First-principles data

We ran r2SCAN on the clean Σ9 (221)[11̄0] symmetric tilt boundary of fcc Cu (pulled along its normal at 0 K with the lateral lattice held, 80-site bicrystal 5.1 Å across at its narrowest with boundaries 12 Å apart, 450 eV cutoff, strain counted from the clean bicrystal's length) and found that its interatomic distance of the Cu-Cu pair the load elongates most, at 0% strain is 2.45 Å and its largest interstitial hole radius at 0% strain, measured to the nearest atom centre is 1.9 Å.